DFT results

Calculations on Y2Pt5P2 in P4/mmm with WC (remark: doubtful) yield a DOS near EF (about ±0.2 eV) of 0.322 states/eV per atom.

Calculations on tetragonal LiO2Br in P42/ncm with SevenNet-l3i5+D3(BJ) (machine-learned potential) yield a volume of 14.0 Å3/atom.

With rVV10, we obtain for rhombohedral C3I3N3 in R-3c (remark: doubtful) a hole effective mass (harmonic mean over directions) of 1.378 m_e.

With DFT-r2SCAN, we obtain for monoclinic CdTiVO4 in Cm a ⟨d⟩ from the Cd site to its 3 NNs of 2.135 Å.

With DFT (LDA), we obtain for KHfTe2 in R3m a volume of 28.6 Å3/atom.

With HSEsol, we obtain for BeHg3S4 in P-43m a volume of 21.8 Å3/atom.

Calculations on hexagonal TaNb2ZrS8 in P-6m2 with MACE-MPA-0 (machine-learned potential) (remark: doubtful: it includes the strain energy of another functional's geometry) yield an enthalpy of formation of -1.09 eV per atom.

With vdW-DF, we obtain for tetragonal Sc5Pt4Si in P4/mmm (remark: doubtful: it includes the strain energy of another functional's geometry) an enthalpy of formation of -1.13 eV per atom.

Calculations on monoclinic Mg2Hg2BeZn3S8 in Pm with PBEsol+D3(BJ) yield a computed minimum direct energy gap of 0.921 eV.

With DFT-r2SCAN, we obtain for orthorhombic LaFeCo in Imma a magnetic moment per atom of 1.01 μ_B/atom.

With PET-OMat-S (machine-learned potential), we obtain for cubic IrRhZnGa in F-43m an enthalpy of formation of -0.47 eV per atom.

Calculations on Pt7Ni in Fm-3m with DFT-HSE06 (remark: doubtful: the run may have ended in a false, metastable or unconverged electronic or spin state) yield a magnetic moment per atom of 0.53 μ_B/atom.

Calculations on rhombohedral MgCr3VSe8 in R3m with DFT-PBEsol (remark: doubtful) yield a hole effective mass (harmonic mean over directions) of 0.583 m_e.

With G0W0+BSE, we obtain for rhombohedral VS2H in R3m (+3% uniaxial strain along [1-100], other dimensions held) an exciton binding energy (lowest direct state) of 0.144 eV and a n(589 nm) with excitonic effects of 3.998.

With r2SCANh, we obtain for NbVO5 in Cc a computed minimum direct energy gap of 3.251 eV.

Calculations on monoclinic KTi2NbO6 in C2/m with DFT-r2SCAN yield an effective mass of electrons of 1.29 m_e.

Calculations on orthorhombic Ti3MoPb2 in Cmmm with r2SCAN+SOC yield a DOS near EF (about ±0.2 eV) of 0.811 states/eV per atom.

Calculations on rhombohedral MgGa2GeO6 in R3 with r2SCAN0 yield a computed band gap of 6.14 eV.

Calculations on tetragonal CsKCa2Bi2 in P4mm with DFT-PBEsol (remark: without LO-TO splitting) yield a highest optical phonon frequency at Γ of 185 cm⁻¹.

With DFT-r2SCAN, we obtain for C15 ScNi2 (at 10 GPa) a softest optical mode frequency at q = 0 (negative if unstable) of 124.2 cm⁻¹.

With DFT-r2SCAN, we obtain for orthorhombic Zr3GeAs in Cmcm a volume of 21.2 Å3/atom.

With TM, we obtain for trigonal Ti4W5 in P-3m1 (+2% biaxial strain in the (10-10) plane) a computed band gap of 0.00 eV.

With DFT-r2SCAN, we obtain for Al2SbBi in R-3m a volume of 24.8 Å3/atom.

Calculations on orthorhombic RuPt4NiAl4 in Amm2 with DFT-PBEsol yield a volume of 14.5 Å3/atom.